Computed values

Task: estimate the r²SCAN result for MoRu9 (P-6m2) (-1.5% biaxial strain in the (0001) plane, other dimensions held).
Answer: density of states within about 0.2 eV of the Fermi level 0.797 states/eV per atom, energy relative to the unstrained cell 15.85 meV/atom and mean in-plane stress, positive in tension -12.83 GPa

Task: estimate the MACE-MPA-0 (machine-learned potential) result for CuZnO2 (P4/mmm).
Answer: shear modulus (Hill average) 38.70 GPa, Young's modulus (Hill average) 108.4 GPa, elastic constant C11 261.3 GPa, elastic constant C12 118.6 GPa, elastic constant C13 169.3 GPa and elastic constant C33 192.2 GPa

Task: estimate the r²SCAN result for Hf$_{2}$N$_{2}$O (I4/mmm).
Answer: volume 17.2 Å³/atom

In the lab, ZnS (P63mc) shows a band gap of 3.91 eV (2H, 2 K, gap at Gamma).
Task: estimate the PBE0 result for wurtzite zinc sulfide.
Answer: calculated smallest direct gap 3.784 eV